Simulation summary

When diffusion of fluorine along a Σ7 (321)[1̄11] symmetrical tilt grain boundary in face-centered cubic rhodium is calculated with PBEsol (remark: the same calculation in r2SCAN missed its lab check), the relative stability of substitutional F (energy above the lowest-energy F state there) is 0.00 eV, the energy of substitutional F paired with an Rh-site vacancy, relative to the lowest-energy F state there is 0.47 eV and the ΔE(F_i) relative to the most stable F state there is 0.66 eV.